Simulation summary

KUO₂S (space group P4mm) was studied in r2SCAN shifted to the HSE06 gap, where its refractive index at 589 nm (across c) equals 2.10 and its refractive index at 589 nm (along c) equals 2.45.

Within r2SCAN+rVV10 shifted to the HSE06 gap, BaLaCuTe₃ (barium lanthanum copper telluride) (space group Pnma) is found to have a refractive index at 589 nm (along a) of 3.26, a refractive index at 589 nm (along b) of 3.23 and a refractive index at 589 nm (along c) of 3.10.

Within r2SCAN+rVV10 shifted to the HSE06 gap, C18H20N2O6S2 (space group C2) is found to have a refractive index at 589 nm (along a) of 1.67, a refractive index at 589 nm (along b) of 1.70 and a refractive index at 589 nm (perpendicular to the ab plane) of 1.84.

IrPTe (space group Pmn21) was studied in r2SCAN shifted to the HSE06 gap, where its refractive index at 589 nm (along a) equals 4.60, its refractive index at 589 nm (along b) equals 5.47 and its refractive index at 589 nm (along c) equals 4.62.

RbLi₃Se₂ (rubidium lithium selenide) (space group C2/m) was studied in r2SCAN shifted to the HSE06 gap, where its refractive index at 589 nm (nearly perpendicular to the bc plane) equals 2.05, its refractive index at 589 nm (along b) equals 2.05 and its refractive index at 589 nm (at 3° from c) equals 2.07.

BiAlO₃ (bismuth aluminum oxide) (space group Pmc2₁) was studied in r2SCAN shifted to the HSE06 gap with spin–orbit coupling, where its refractive index at 589 nm (along a) equals 2.46, its refractive index at 589 nm (along b) equals 2.35 and its refractive index at 589 nm (along c) equals 2.26.

Within r2SCAN shifted to the HSE06 gap, NbVCo₂Si₂ (niobium vanadium cobalt silicide) (space group Pm) is found to have a refractive index at 589 nm (nearly perpendicular to the ab plane) of 5.78, a refractive index at 589 nm (at 7° from a) of 5.87 and a refractive index at 589 nm (along b) of 5.90.

MnAlO₃ (manganese aluminum oxide) (space group P1̄) was studied in r2SCAN+U shifted to the HSE06 gap, where its refractive index at 589 nm (at 60° from b) equals 1.87, its refractive index at 589 nm (at 36° from b) equals 2.17 and its refractive index at 589 nm (at 48° from a) equals 2.21.

Within r2SCAN+rVV10 shifted to the HSE06 gap, Rb₄PoO (space group Cmcm) is found to have a refractive index at 589 nm (along a) of 2.06, a refractive index at 589 nm (along b) of 2.16 and a refractive index at 589 nm (along c) of 2.15.

Cs3LiTi7O16 (space group P1) was studied in r2SCAN shifted to the HSE06 gap, where its refractive index at 589 nm (perpendicular to the ab plane) equals 1.98, its refractive index at 589 nm (at 57° from a) equals 2.05 and its refractive index at 589 nm (at 32° from b) equals 2.17.

RbKAuAs (rubidium potassium gold arsenide) (space group Ama2) was studied in r2SCAN+rVV10 shifted to the HSE06 gap, where its refractive index at 589 nm (along a) equals 3.55, its refractive index at 589 nm (along b) equals 3.52 and its refractive index at 589 nm (along c) equals 2.71.

Within r2SCAN+U shifted to the HSE06 gap, Cs₃FeO₃ (cesium iron oxide) (space group P2₁/c) is found to have a refractive index at 589 nm (at 34° from c) of 1.85, a refractive index at 589 nm (along b) of 1.91 and a refractive index at 589 nm (at 50° from a) of 1.93.

Within r2SCAN+rVV10 shifted to the HSE06 gap, Rb₄AgAuP₂ (rubidium silver gold phosphide) (space group C2/m) is found to have a refractive index at 589 nm (along b) of 2.55, a refractive index at 589 nm (at 21° from a) of 3.16 and a refractive index at 589 nm (at 21° from c) of 3.63.

Within r2SCAN+rVV10 shifted to the HSE06 gap, Ba₇B₄S₁₃ (space group C2/c) is found to have a refractive index at 589 nm (nearly perpendicular to the bc plane) of 2.22, a refractive index at 589 nm (at 9° from c) of 2.22 and a refractive index at 589 nm (along b) of 2.28.

Within r2SCAN+rVV10 shifted to the HSE06 gap, C6H5IN2O2 (space group P-1) is found to have a refractive index at 589 nm (at 18° from b) of 1.65, a refractive index at 589 nm (at 49° from c) of 2.18 and a refractive index at 589 nm (at 45° from c) of 2.66.

TlP₂IO₈ (space group C2/m) was studied in r2SCAN shifted to the HSE06 gap with spin–orbit coupling, where its refractive index at 589 nm (at 31° from a) equals 2.01, its refractive index at 589 nm (along b) equals 2.13 and its refractive index at 589 nm (at 26° from c) equals 2.17.